Formula  Case  Theory  Remark  Unrelaxed binding energy of Br (cost of removal as a neutral atom, all atoms fixed) [eV]
H-terminated Si(100)-(2×1) (initially one H per dimer atom) with 5.1 H atoms per nm² replaced by Br  recoil ejection of Br from the surface, outermost Br atom with 1 Br-Si bond to the surface, recoil along the outward surface normal, 1.18 nm² cell, 0 K  RPBE on r2SCAN geometries  the same calculation in r2SCAN missed its lab check on differences between elements' cohesive energies  3.19